Calculations on a monoclinic GdRuO₄(001) slab (P2₁/c, No. 14) (3.6 Å film) with hybrid DFT (HSE06) (remark: not the ground state; doubtful: it includes the strain energy of another functional's geometry) yield a surface energy of 1.0 J/m2.

With SG4, we obtain for a hexagonal Y₃PtGa₃Sn₂(101̄0) slab (P6̄2m, No. 189) (6.3 Å film) (remark: doubtful: it includes the strain energy of another functional's geometry) a surface energy of 1.0 J/m2.

Calculations on the (11-20) surface of LiBeAs (P63mc) (9.6 Å film) with DFT (r2SCAN) yield a surface energy of 0.9 J/m2.

Calculations on a rhombohedral Sc₄Pd₂Al(0001) slab (R3̄m, No. 166) (7.3 Å film) with DFT (PBEsol) yield a surface energy of 1.0 J/m2.

Calculations on an orthorhombic CrIr₂Rh(100) slab (Ama2, No. 40) (8.5 Å film) with DFT (r2SCAN) yield a surface energy of 2.4 J/m2.

With DFT (r2SCAN), we obtain for the (010) surface of In4PAs3 (Cm) (10.7 Å film) a surface energy of 0.6 J/m2.

With DFT (r2SCAN), we obtain for the (100) surface of Co2Pd6Ni (Fmmm) (5.7 Å film) a surface energy of 1.8 J/m2.

Calculations on an orthorhombic Ag₂SiS₃(100) slab (Cmc2₁, No. 36) (11.4 Å film) with HSE12s (remark: doubtful: it includes the strain energy of another functional's geometry) yield a surface energy of 0.1 J/m2.

Calculations on the (101) surface of Sc3RhCo2 (P4/mmm) (8.9 Å film) with MACE-MPA-0 (machine-learned potential) yield a surface energy of 1.9 J/m2.

With r²SCAN+D3(BJ)+SOC, we obtain for an orthorhombic RbHg₂InTe₄(010) slab (I222, No. 23) (13.2 Å film) a surface energy of 0.2 J/m2.

With rev-vdW-DF2, we obtain for a monoclinic Sr₂Cu₂HfSe₅(010) slab (C2/m, No. 12) (4.0 Å film) (remark: doubtful: it includes the strain energy of another functional's geometry) a surface energy of 0.5 J/m2.

With DFT (PBEsol), we obtain for a tetragonal HfPtNiZn(100) slab (I4̄m2, No. 119) (5.9 Å film) a surface energy of 2.0 J/m2.

With DFT-LDA, we obtain for an orthorhombic HfPtGe(001) slab (Pnma, No. 62) (19.1 Å film) (remark: doubtful: it includes the strain energy of another functional's geometry) a surface energy of 2.5 J/m2.

With DFT-LDA, we obtain for a monoclinic RbAgHgSe₂(010) slab (C2/m, No. 12) (4.4 Å film) (remark: doubtful: it includes the strain energy of another functional's geometry) a surface energy of 0.4 J/m2.

Calculations on a monoclinic Ag₂HgSnS₃Te(010) slab (Cm, No. 8) (4.1 Å film) with HISS (remark: doubtful: it includes the strain energy of another functional's geometry) yield a surface energy of 0.4 J/m2.

With DFT (r2SCAN), we obtain for a monoclinic PtCuZn₃(001) slab (C2/c, No. 15) (4.3 Å film) a surface energy of 1.1 J/m2.